Computed values

| Formula | Space group | Case | experimental value | Method | Workfunction [eV] |
|---|---|---|---|---|---|
| (113) Zr2Al5Si surface | P-4m2 | - | - | r2SCAN | 3.81 |
| (110) tetragonal CrB surface | - | NM calculation | CrB (Cmcm): work function 3.03 eV (298 K) | PBEsol | 5.12 |
| Sc2MoB5 | Cmcm | (111) surface | - | r2SCAN | 3.86 |
| Co2Ni13 | P-1 | (11-3) surface | - | r2SCAN | 4.92 |
| L12 Ni3Ge | Pm-3m | (211) surface | - | r2SCAN | 4.64 |
| Ru5Si3 | P4/mmm | (103) surface | - | r2SCAN | 4.94 |
| (110) Ti2W3Mo5Re4 surface | P4/mmm | - | - | PBEsol | 4.74 |
| (100) ScMgRhSn surface | F-43m | - | - | PBEsol | 3.46 |
| (100) BaOs2Si2 surface | Pnma | - | - | r2SCAN | 1.94 |
| (112) Y2MgAu6 surface | I4/mmm | - | - | r2SCAN | 3.63 |
| Rb2Ag5Au5 | Pmmm | (120) surface | - | r2SCAN | 3.25 |
| (10-11) CaNd3Te4 surface | R-3m | - | - | r2SCAN | 2.71 |